DFT results

β-BiTaO4, Fe dopant on a Ta site (site 1 of 2), 1 of 4 replaced by WC (remark: doubtful: it includes the strain energy of another functional's geometry) -> substitution energy 7.09 eV
AgSnBi (R-3m, rhombohedral), neutral interstitial Ag, 24-atom simulation cell, with respect to the elemental phases by r2SCAN+SOC (remark: doubtful: it includes the strain energy of another functional's geometry) -> formation energy 0.26 eV
KLiZnO2 (C2/m, monoclinic), (110) surface plane, 9.4 Å thin film by hybrid DFT (HSE06) -> calculated smallest direct gap 3.071 eV
Ti2GaGe3 (Amm2, orthorhombic), neutral Ga monovacancy, cell size N_atoms = 54 by DFT (r2SCAN) -> density of states within about 0.4 eV of the Fermi level 0.376 states/eV per atom